First-principles data

Calculations on Na2ZrCl6 in R-3 with LDA (remark: without LO-TO splitting) yield a highest optical phonon frequency at Γ of 326 cm-1. With r2SCAN, we obtain for GaAl3As2P2 in P3m1 (remark: without LO-TO splitting) a highest optical phonon frequency at Γ of 444 cm-1. Calculations on Mg6Hf2ZrIn3 in C2/m (at 8 GPa) with r2SCAN (remark: without LO-TO splitting) yield a highest optical phonon frequency at Γ of 330 cm-1. With r2SCAN+rVV10, we obtain for Sn3WS6Se2 in P3m1 a density of states within about 0.4 eV of the Fermi energy of 0.173 states/eV per atom. With mBEEF, we obtain for orthorhombic ScGa2AlN4 in Amm2, no. 38 a direction-averaged hole mass mh (harmonic mean) of 1.646 m_0. Calculations on Li2InGaO4 in I-4 with MACE-MPA-0 (machine-learned potential) yield a G_VRH of 39.32 GPa, a Hill-averaged Young's modulus of 101.8 GPa, a C11 of 105.2 GPa, a C12 of 64.07 GPa, a C13 of 72.70 GPa and a C33 of 119.8 GPa. With r2SCAN, we obtain for tetragonal NaCuHgSnSe4 in I-4, no. 82 (ε_biax = +1.2% in the (110) plane) a theoretical minimum direct energy gap of 0.153 eV. Calculations on cubic Co4SnGe7 in P-43m, no. 215 with SevenNet-0 (machine-learned potential) yield a bulk modulus K of 109 GPa. With PBEsol, we obtain for trigonal Ca2HgZn3O6 in P3m1, no. 156 (remark: doubtful: the gap is so narrow that the bands may be crossed or inverted) a theoretical minimum direct energy gap of 0.106 eV. With PET-OMat-S (machine-learned potential), we obtain for trigonal Ti6Al2N in P-3m1, no. 164 a C44 of 70.70 GPa, a Poisson's ratio (Voigt–Reuss–Hill average) of 0.265, a speed of sound (longitudinal, polycrystalline) of 7.133 km s⁻¹, an aggregate shear-wave velocity VS of 4.031 km s⁻¹ and an elastic Debye temperature θD of 539.2 K. With PET-OMat-S (machine-learned potential), we obtain for tetragonal ZrAg5 in P4/mmm, no. 123 an atomic volume of 19 A^3/atom. With r2SCAN, we obtain for cubic perovskite BaMoO3 in Pm-3m, no. 221 (+1% [001] uniaxial strain) (remark: without LO-TO splitting) a highest optical phonon frequency at Γ of 539 cm-1. With PET-OMat-S (machine-learned potential), we obtain for MoSi2-type Ti2Pd in I4/mmm (-4.5% biaxial strain in the (100) plane, other dimensions held) a frequency of the lowest Γ-point optical mode (negative values denote imaginary frequencies) of 180.9 cm-1. Calculations on R-phase BiFeO3 (-1.5% [0001] uniaxial strain) with PBEsol yield a theoretical band-gap energy of 0.8 eV. Calculations on monoclinic TeCl3 in Cm, no. 8 with HSE06+BSE yield a binding energy Eb of the lowest-energy direct exciton of 1.435 eV and an energy of the first bright exciton of 2.539 eV. Calculations on tetragonal AgAu2InSb2 in P-4m2, no. 115 with PBEsol (remark: without LO-TO splitting) yield a highest optical phonon frequency at Γ of 147 cm-1.